Calculated properties

According to r2SCAN+U+rVV10, Ba16PbMn7I48 (P-1) (remark: the magnetic order is undecided) has a net magnetic moment μ of 0.07 Bohr magnetons per atom.

According to r2SCAN+rVV10, LaSb3O9 (Cmcm) has an energy change ΔE on sulphurisation with H2S of -1.38 eV per H₂S.

According to r2SCAN+rVV10, CuIn2Ga2Sb2PTe2 (I-4m2) has a shear modulus G of 27 GPa and a Young's modulus E of 70 GPa.

At the DFT (r2SCAN) level, Co16Ru47Ga (Cm) shows a theoretical energy band gap of 0.00 eV.